| crystal | space group | system | functional | result |
|---|---|---|---|---|
| MoNbNaO6 | R3, rhombohedral | - | an independent-particle absorption spectrum (r²SCAN, shifted to HSE06's gap) | birefringence at 589 nm 0.202; refractive index at 589 nm 2.35; theoretical height of the onset of absorption above the band gap 0.13 eV |
| CaN6 | Ccce, orthorhombic | gap: own, wavelength: 589, thickness: 500 | DFT-r2SCAN | birefringence at 589 nm 1.145 |
| Ba3GeS5 | Pnma, orthorhombic | - | an independent-particle absorption spectrum (r²SCAN+rVV10, shifted to HSE06's gap) | birefringence at 589 nm 0.049; refractive index at 589 nm 2.33; theoretical height of the onset of absorption above the band gap 0.17 eV |
| Ga2InSe3 | C2/m, monoclinic | - | an independent-particle absorption spectrum (r²SCAN+rVV10, shifted to HSE06's gap) | birefringence at 589 nm 0.165; refractive index at 589 nm 2.97; theoretical height of the onset of absorption above the band gap 0.21 eV |